Computed values

Q: What does HISS give for an O vacancy near the interface of amorphous Al2O3 on amorphous SiO2 (0.5 Å into the amorphous Al2O3 from interface 2) (remark: one site in one model; a metastable level in HSE06; includes a wider rearrangement of the stack; the same calculation in HSE06 missed its lab check)?
A: The transition level above valence band of amorphous Al2O3 (+1/0) is 3.65 eV.

Task: estimate the harmonic transition-state theory on rev-vdW-DF2 result for the reaction Ni(EtCp)2* → Ni(cyclo[C(CHCH3)CHCHCHCH])(EtCp)* + H* on Ni/Si-terminated NiSi(010) (axes b < a < c) (remark: this method missed its lab check on barriers; an adsorbate's ring lies on the surface, and has nearly left its metal).
Answer: log10 of the backward rate constant in s⁻¹ (300 °C, per site at unit coverages) -4.9

Task: estimate the result of a mean-field microkinetic model on r2SCAN+rVV10//rev-vdW-DF2 (worse than guessing on published processes) for thermal ALD of HfSi on Si-terminated HfSi(210) (axes b < c < a) from Hf(CH3O)(MeCp)2(CH3), then SiH3Cl (doses: 10 Pa for 2 s then 100 Pa for 10 s, with 5 s purges) (remark: this model missed its lab check; the model has no sink for the precursor's carbon, so any that stays limits growth; no growth of HfSi, with solid SiC favoured; that may be false, as this functional puts deposition too far uphill).
Answer: net Hf growth per cycle (100 °C) 0.00 atoms/nm², net Si growth per cycle (100 °C) 0.00 atoms/nm², net Hf growth per cycle (200 °C) 0.00 atoms/nm², net Si growth per cycle (200 °C) 0.00 atoms/nm², net Hf growth per cycle (300 °C) 0.00 atoms/nm² and net Si growth per cycle (300 °C) 0.00 atoms/nm²

Q: What does DFT-HSE06 give for Be on Ga's site next to C on O's site in beta-Ga2O3 (C2/m) (charge 0, spin 1/2, on the Ga site with 4 O at a mean 1.84 Å and the O site with 3 Ga at a mean 1.87 Å, about C1 symmetry, nucleus: Be with 3 O at 1.61 to 1.67 Å, part of the defect, 2.35 Å from the atom with the most spin) (remark: this charge is never the stable one)?
A: The principal ⁹Be hyperfine value (smallest in size) is -1.19 MHz, the principal ⁹Be hyperfine value (middle in size) is -1.24 MHz and the principal ⁹Be hyperfine value (largest in size) is -6.30 MHz.

Q: What does HSE06 on r2SCAN+rVV10 geometries give for Pbca ZrO2 with 12.5% Al on the cation sublattice, charge-compensating vacancies on 3.12% of O sites and plane-by-plane dopant filling of adjacent cation planes perpendicular to the polar phase's b axis (stress-free, Zr28Al4O62 cell) (remark: not checked against measurements; the polar phase is strongly distorted)?
A: The energy relative to the polar Pca21 phase is 27.0 meV per formula unit.

Q: What does r2SCAN+rVV10 give for the reaction O-H* + SiMe(NMe2)3 → O-SiMe(NMe2)2* + HNMe2 (first ligand exchange) on α-cristobalite SiO2(101) with 4.9 single silanols per nm² (1.63 nm² cell)?
A: The length of the new Si-O bond in the product is 1.66 Å.

Q: What does DFT-r2SCAN give for an O vacancy with added NH near the interface of SiO2 on the polar faces of 4H-SiC (model 3) (0.8 Å into the amorphous SiO2 from interface 1, the Si face, (0001), of 4H-SiC against SiO2) (remark: one site in one model; not checked against measurements)?
A: The passivation reaction energy (negative if exothermic) exchanging atoms with N2 molecules and H2 molecules (Fermi level at mid-gap of 4H-SiC) is -1.86 eV and the passivation reaction energy (negative if exothermic) from NH3, releasing H2 (Fermi level at mid-gap of 4H-SiC) is -0.87 eV.

Q: What does RPBE on rescaled r2SCAN geometries give for an unsupported 0.2-nm-thick nanosheet with (100) faces, made of Nb3Al (Pm-3n, cubic) (1 atomic layer, both faces Al/Nb-terminated) (remark: functionals differ widely on its moments)?
A: The density of states at the Fermi level is 1.42 states/(eV atom).

Task: estimate the RPBE//rev-vdW-DF2 result for the reaction CH3O* → CH3* + O* on Al-terminated Ni2Al3(10-11).
Answer: activation barrier from the adsorbed reactant 1.69 eV

Task: estimate the RPBE//r2SCAN+rVV10 result for the etch reaction ZrF4(s) + PEt3(g) → ZrF4(PEt3)(g) of periodic bulk crystal of ZrF4 (C2/c) (remark: only r2SCAN+rVV10 has a lab check's verdict).
Answer: overall reaction energy per atom removed -0.13 eV

Task: estimate the DFT-HSE06 result for Co incorporated on the Ti sublattice in anatase (TiO2) (remark: this charge state isn't settled).
Answer: distance from the Co atom to its nearest neighbour, O (charge +5) 1.74 Å, displacement of the Co atom from the lattice site (charge +5) 0.31 Å, distance from the Co atom to its nearest neighbour, O (charge +3) 1.74 Å, displacement of the Co atom from the lattice site (charge +3) 0.27 Å, distance from the Co atom to its nearest neighbour, O (charge -2) 2.02 Å and displacement of the Co atom from the lattice site (charge -2) 0.02 Å

Q: What does TASK on r2SCAN geometries give for rutile GeO2:F (P42/mnm) with F_O on 2.08% of O sites, 1.5×10²¹ cm⁻³ (periodic array of neutral dopants, at the undoped r2SCAN lattice, no spin-orbit coupling) (remark: the same calculation in HSE06 missed its lab check)?
A: The theoretical change in the band gap (undoped host with as many electrons in jellium) is -0.013 eV, the rise of the absorption edge (undoped host with as many electrons in jellium) is 1.449 eV, the optical effective mass (undoped host with as many electrons in jellium) is 0.499 m_e and the unscreened plasma energy (undoped host with as many electrons in jellium) is 2.03 eV.

Task: estimate the r2SCAN ΔSCF result for a Zn atom (with a share of the trapped electrons; neighbours O at 2.03, 2.10 and 2.16 Å; nearest metal Ga at 2.45 Å; 1.16 Å from the defect) at an O vacancy (charge 0; the missing O was bonded to 1 Ga and 3 Zn; nearest metals Zn at 1.2 Å, Ga at 1.4 Å, Zn at 3.0 Å, Zn at 3.2 Å and Ga at 3.2 Å) in amorphous phase of In-Ga-Zn-O with 1:3:2 cation stoichiometry (remark: not checked against measurements; a learned potential made the glass; includes a lasting rearrangement of the glass).
Answer: core-level Zn 2p binding-energy shift (relative to its element's mean in the defect-free film) 0.26 eV

Task: estimate the HISS result for a near-interface V_N–H defect in the Al2SiO5/GaN(0001) stack (0.8 Å into the GaN from interface 2, the N face, (000-1), of GaN against Al2SiO5) (remark: one site in one model; the passivant doesn't stay bonded at the defect; includes a wider rearrangement of the stack; its depth differs with its charge; the same calculation in HSE06 missed its lab check).
Answer: transition level above valence band of GaN (+4/+2) 0.93 eV and transition level above valence band of GaN (+2/0) 2.80 eV

Q: What does DD-r2SCAN give for Nb on Al's site in alpha-Al2O3 (R-3c) (net spin 2 μB at charge 0 and 3 μB at charge -1)?
A: The mass-weighted displacement ΔQ between the charge states (0/-1) is 1.02 amu^½ Å and the largest displacement of an atom between the charge states (0/-1) is 0.07 Å.

Task: estimate the r2SCAN on r2SCAN+rVV10 geometries result for a surface Si atom (bonded to F and 2 Si, and to C of the adsorbate; 1.3 Å below the adsorbate-free surface's top heavy atom) beside reacted hexafluoroacetylacetone (enol) (inserted into a surface Si-Si bond) on F-terminated Si(100)-(2×1) (one F per dimer atom) (coverage 0.85 per nm²) (remark: other products may be lower).
Answer: Bader charge of Si (ground state) 1.44 e and Bader charge of Si (with the core hole, counting its charge) 0.39 e

Task: estimate the RPBE//r2SCAN+rVV10 result for the removal of one surface atom as CH4(g) on (0001) face of 4H-SiC with one H on each top Si atom, after adsorbing 12.2 H atoms per nm² (0.98 nm² cell) (remark: not checked against measurements; a rebuilt layer, which a real surface needn't reach; an upper bound; on the hexagonally stacked one of this polytype's two terraces).
Answer: removal energy (at the easiest site found, with any ligands taken from the surface) 1.20 eV

Task: estimate the r2SCAN+rVV10 result for the reaction Ge-Se + HF → Ge-F + H-Se of one molecule with one Ge-Se bond in amorphous GeSe2 network (at one 2.38 Å bond picked as typical, with the attacked Ge bonded to 4 Se, and the leaving Se to 2 Ge at an angle of 80° to the bond, at the transition state) (remark: a learned potential made the glass).
Answer: imaginary wavenumber with the rest of the glass held still 449 cm-1, distance from the attacked Ge to the leaving Se 2.89 Å, distance from the attacked Ge to the molecule's F 2.02 Å, distance from the molecule's F to the transferred H 1.17 Å and distance from the leaving Se to the transferred H 1.72 Å

Q: What does r2SCAN+rVV10//rev-vdW-DF2 give for Al(C2H5) on θ-CuAl2(101), Al/Cu termination (remark: the same calculation in rev-vdW-DF2 missed its lab check)?
A: The formation energy (against Al(s), CH4(g) and H2(g)) is 0.91 eV.

Q: What does RPBE give for copper substituting for scandium at the coincidence interface of Al3Sc(111) with Si-terminated zinc-blende (3C) SiC(111) (one solute atom per 1.16 nm², matched at 4:13 surface cells, rotated by 13.9°, SiC strained by 4.1% and 4.1%) (remark: the same calculation in r2SCAN missed its lab check; an idealized interface, with no sites tried inside the SiC; the conductor would break within itself first)?
A: The Rice-Wang change in the work of separation per solute atom (negative if embrittling) (solute on the Al3Sc fracture surface) is 0.73 eV.

Task: estimate the LAK on r2SCAN geometries result for a Ga atom (bonded to 5 O; to 4 O without the defect; 3.98 Å from the defect) at an O vacancy (charge 0; the missing O was bonded to 3 Ga; nearest metals Ga at 1.4 Å, Ga at 1.6 Å, Ga at 2.3 Å, In at 3.2 Å and In at 3.7 Å) in amorphous In-Ga-O with In:Ga = 1:2 (remark: such values missed their lab check; a learned potential made the glass; includes a lasting rearrangement of the glass; the sign means little, as η is near 1).
Answer: quadrupole coupling C_Q of ⁷¹Ga 19.0 MHz

Q: What does RPBE on r2SCAN geometries give for an extra Ge atom in amorphous Ru50Zr50 (relaxed from the largest voids, mean over sites) (remark: the same calculation in r2SCAN missed its lab check; a learned potential made the glass; single hops understate the barrier to diffusion)?
A: The barrier of the easiest single hop is 1.09 eV.

Q: What does PBE0-D3(BJ)//ωB97X-D3(BJ) give for the gas-phase dissociative ionization e⁻ + MnCp(C2H4)(CO)2 → MnCp(CO)2 + C2H4⁺ + 2 e⁻ (remark: not checked against measurements; the double hybrid and the other functionals disagree; a ground state's spin is unsure)?
A: The thermochemical threshold energy at 0 K is 11.38 eV.

Task: estimate the DFT-HSE06 result for Ca incorporated on the Mg sublattice in MgZn3Se4 (P-43m, cubic) (an ordered alloy).
Answer: only stable charge 0.00 e

Task: estimate the PW6B95-D3(BJ)//ωB97X-D3(BJ) result for the protonolysis reaction HfH3F(g) + H2(g) → HfH4(g) + HF(g) (remark: the same calculation in ωB97M-V missed its lab check on transition metals' reaction enthalpies).
Answer: reaction enthalpy at 298 K 243.5 kJ/mol

Task: estimate the r2SCAN+rVV10 result for the etch step (*C)2(*CH)CH + Cl(g) → (*C)2(*CH)C• + HCl(g) (Cl• taking H) on diamond(100)-(2×1):H, one H on each dimer atom (1.01 nm² cell) (remark: not checked against measurements; the gas has taken charge in one state, which semilocal DFT tends to put too low; without the halogen atom's spin-orbit coupling).
Answer: adsorption energy before reaction (negative if bound) -0.93 eV

Task: estimate the transition-state theory on r2SCAN+rVV10 result for the etch step *Y + *OH + HBr(g) → *Y-Br + H2O(g) (HBr turning OH into H2O; once the site has reacted with 1 HBr) on bare (111) surface of cubic bixbyite Y2O3 (1.94 nm² cell) (remark: not checked against measurements).
Answer: log10 of the rate of crossing the barrier in s⁻¹ (from the gas at 1 Torr, per free site, 25 °C) 0.1, log10 of the rate of crossing the barrier in s⁻¹ (from the gas at 1 Torr, per free site, 250 °C) 1.2, log10 of the rate of crossing the barrier in s⁻¹ (from the gas at 1 Torr, per free site, 600 °C) 1.8, log10 of the rate constant of crossing the barrier in s⁻¹ (from the adsorbed state, 25 °C) 4.6, log10 of the rate constant of crossing the barrier in s⁻¹ (from the adsorbed state, 250 °C) 7.8 and log10 of the rate constant of crossing the barrier in s⁻¹ (from the adsorbed state, 600 °C) 9.5

Q: What does CCSD(T) with measured sublimation enthalpies give for the reaction 1/3 [CuCl]3(g) + 1/2 CH3CH(CH3)OH(g) → Cu(s) + 1/2 CH3C(CH3)O(g) + HCl(g)?
A: The reaction enthalpy at 298 K is 0.41 eV.

Q: What does r2SCAN+rVV10 give for the band of the bend of OH bonded to two Zr (the 2nd highest in wavenumber of 4 such; 4 modes per cell) on hydroxylated m-ZrO2(001) with 7.5 bridging OH/nm² (1.1 nm² cell) (remark: such values missed their lab check in r2SCAN+rVV10)?
A: The harmonic wavenumber of the band's lowest mode is 693 cm-1 and the harmonic wavenumber of the band's highest mode is 699 cm-1.

Q: What does r2SCAN+rVV10 give for a single P adatom on bare CoSi2(111), ending in a Si-Co-Si trilayer (remark: not checked against measurements)?
A: The adsorption energy from the free atom (negative if bound) is -4.175 eV.

Q: What does DFT-r2SCAN give for a Si dangling bond (backed by three O) near the interface of SiO2 on Si(110) (4.3 Å into the amorphous SiO2 from interface 2, total charge 0, reaction: Si-H + HCl → Si-Cl + H2) (remark: one path at one site in one model; not checked against measurements)?
A: The energy of the transition state relative to the neutral passivated site alone and HCl in the gas is 1.98 eV, the energy of the final state relative to the neutral passivated site alone and HCl in the gas is -0.53 eV and the reaction energy from separated reactants to separated products is -0.63 eV.

Task: estimate the RPBE result for Mo replacing Ti at the coherent interface between C54-TiSi2(001) and O-terminated α-quartz SiO2(0001) (one solute atom per 0.59 nm², matched at 1:1 surface cells, rotated by 0.1°, SiO2 strained by -2.9% and -3.4%, with a the shortest axis and c the longest) (remark: not checked against measurements; an idealized interface, with no sites tried inside the SiO2).
Answer: segregation energy from a substitutional site in bulk TiSi2 (negative if bound) (most stable site) 0.11 eV